Calculations on bromine loss from adsorbed TiBr3 (TiBr3* → TiBr2* + Br*) on the Si/Ti-terminated C54-TiSi2(131) slab with bulk axes a < b < c with optB88-vdW//rev-vdW-DF2 (remark: the same calculation in rev-vdW-DF2 missed its lab check) yield an energy barrier for the surface reaction from the adsorbed initial state of 0.54 eV.
With r2SCAN+rVV10//rev-vdW-DF2, we obtain for the dissociation of adsorbed BHI into adsorbed BI and H on Mo(321) (remark: the same calculation in rev-vdW-DF2 missed its lab check; a lower path, on which other bonds change too, may exist; further bonds break past the saddle) an energy barrier for the surface reaction from the adsorbed initial state of 0.70 eV.
Calculations on the dissociation of adsorbed CF4 into adsorbed CF3 and F on Ir(111) with RPBE//rev-vdW-DF2 yield an energy barrier for the surface reaction from the adsorbed initial state of 2.21 eV and a transition-state energy relative to the gas-phase reactant of 2.30 eV.
With optB88-vdW//rev-vdW-DF2, we obtain for surface decomposition of CHOH* to HCO* + H* on the Al termination of θ-CuAl2(001) (remark: the same calculation in rev-vdW-DF2 missed its lab check) an energy barrier for the surface reaction from the adsorbed initial state of 0.78 eV.
With RPBE//rev-vdW-DF2, we obtain for SiH decomposition (SiH* → H* + Si*) over F-modified Ru(0001) with 11.8 F adatoms per nm² (slab area 1.02 × 10⁻¹⁴ cm² per cell) (remark: an adsorbed state may be short-lived; only an estimate, as no saddle converged) an energy barrier for the surface reaction from the adsorbed initial state of 0.89 eV.
Calculations on the dissociation of adsorbed CHNH into adsorbed HCN and H on Rh(111) with optB88-vdW//rev-vdW-DF2 (remark: the same calculation in rev-vdW-DF2 missed its lab check) yield an energy barrier for the surface reaction from the adsorbed initial state of 1.22 eV.
With RPBE//rev-vdW-DF2, we obtain for the decomposition of adsorbed MoOBr4 to adsorbed MoOBr3 and adsorbed Br on the silicon-terminated (10-11) face of hexagonal MoSi2 (remark: the surface itself rearranges; the top lies below the separated reactants or products) an energy barrier for the surface reaction from the adsorbed initial state of -0.01 eV and a transition-state energy relative to the gas-phase reactant of -1.51 eV.
With optB88-vdW//rev-vdW-DF2, we obtain for the surface reaction AlF2_ads → AlF_ads + F_ads on IrAl(110), Al/Ir termination (remark: the same calculation in rev-vdW-DF2 missed its lab check) an energy barrier for the surface reaction from the adsorbed initial state of 0.97 eV.
With optB88-vdW//rev-vdW-DF2, we obtain for the reaction Ta((CH3)3CN)(N(CH3)2)3(NH3)* → Ta((CH3)3CN)(N(CH3)2)3* + NH3* on N-terminated ε-TaN(10-11) (remark: the same calculation in rev-vdW-DF2 missed its lab check) an energy barrier for the surface reaction from the adsorbed initial state of 0.31 eV.
Calculations on surface decomposition of CH2CHCHC* to CHCHCHC* + H* on the Si termination of CoSi2(111) with rev-vdW-DF2 (remark: this method missed its lab check) yield an energy barrier for the surface reaction from the adsorbed initial state of 0.51 eV.
Calculations on the reaction AlH(N(CH3)3)* → Al(N(CH3)3)* + H* on Al/Ni-terminated NiAl(110) with RPBE//rev-vdW-DF2 yield an energy barrier for the surface reaction from the adsorbed initial state of 0.29 eV.
With rev-vdW-DF2, we obtain for Mo(NH)Cl3(ad) → Mo(NH)Cl2(ad) + Cl(ad) on β-Mo2N(001) (Mo/N-terminated) (remark: this method missed its lab check; the program warned about an electronic state) an energy barrier for the surface reaction from the adsorbed initial state of 0.47 eV.
With rev-vdW-DF2, we obtain for surface decomposition of HCO* to CH* + O* on the Al termination of Al3Ta(110) (remark: this method missed its lab check) an energy barrier for the surface reaction from the adsorbed initial state of 0.08 eV.